{"formula": "Ag1 Ga1 O4 Sr2", "sg": "P4/mmm", "xc": "MACE-MPA-0 (machine-learned potential)", "K0 [GPa]": 88}
{"formula": "Al1 Ga1 In1 P3", "sg": "Cm", "case": "uniaxially strained by +1% along [010]", "xc": "PBEsol", "hole effective mass (harmonic mean over directions) [m_0]": 0.239, "strain energy Es [meV per atom]": 0.732, "σ (uniaxial, tension positive) [GPa]": 1.109}
{"formula": "I4 La1 Na1", "sg": "Pmc2_1", "xc": "SCAN", "remark": "doubtful: it includes the strain energy of another functional's geometry", "formation energy per atom [eV/atom]": -1.75}
{"formula": "MnP-type PdGe", "sg": "Pnma", "case": "-2% biaxial strain in the (010) plane", "xc": "PBEsol", "maximum first-shell Pd–neighbour separation r_max [Å]": 2.933, "εzz (z normal to the (010) plane) [%]": 2.934}
{"formula": "MoSeTe", "sg": "P-6m2", "case": "-1% biaxial strain in the (0001) plane", "xc": "LDA", "lowest zone-center optical phonon frequency (negative if imaginary) [cm^-1]": 30.26}
{"formula": "Ni4 O5 Zn1", "sg": "Immm", "case": "biaxially strained by +2% in the (001) plane", "xc": "PBE", "a-axis lattice constant [Å]": 3.069, "b-axis lattice constant [Å]": 4.324, "c [Å]": 14.71, "mass density [g/cc]": 6.468, "mean nearest-neighbour (NN) spacing [Å]": 2.106, "d_min(Ni–first shell) [Å]": 2.095}
{"formula": "Ag7 Na1 O4", "sg": "R-3m", "case": "at the lattice parameters of CuAg7O4", "xc": "PBE", "calculated electronic band gap [eV]": 0.19}
{"formula": "L10 NiFe", "xc": "PET-OMat-S (machine-learned potential)", "remark": "without LO-TO splitting", "highest Γ-point phonon frequency [cm^-1]": 284}